Computed values

La2Ir2I in R-3m / r2SCAN+rVV10 / cell volume per atom 28.4 A^3/atom